{"formula": "AuSi4Sb2", "sg": "C2/m", "case": "+2% biaxial strain in the (001) plane, other dimensions held", "xc": "mBEEF", "computed bandgap energy [eV]": 0.0}
{"formula": "triclinic CaGe2O5", "xc": "HSE06", "electron band mass [m_0]": 0.35}